First-principles data

We ran HSE06 hybrid DFT on tetragonal Ag2ICl (P4/mmm) (remark: doubtful: it includes the strain energy of another functional's geometry) and found that its mixing energy relative to AgCl and AgI in the Fm-3m structure is 18.88 meV atom⁻¹.